{"formula": "(11-20)-oriented BeTiB surface", "sg": "P-6m2, no. 187", "case": "4.9 Å film", "xc": "GGA-PBE", "WF [eV]": 4.3}
{"formula": "ZrPtSi", "sg": "F-43m", "case": "(110) surface, 10.7 Å film", "xc": "HSE06@PBE", "remark": "doubtful: the step to a band edge, which was taken from another method's bands, may not hold here", "theoretical lowest direct bandgap [eV]": 0.487}
{"formula": "CoPt", "case": "(110) film, about 11 Å thick, with Si for the outermost Pt", "xc": "GGA-PBEsol", "WF [eV]": 4.6}
{"formula": "Ta3Al5", "sg": "P4/mmm, no. 123", "case": "Zn dopant on an Al site (next to 8 Al and 4 Ta), 1 in 20", "xc": "GGA-PBE", "D(E) averaged from about 0.4 eV below to about 0.4 eV above E_F [states/eV per atom]": 0.398}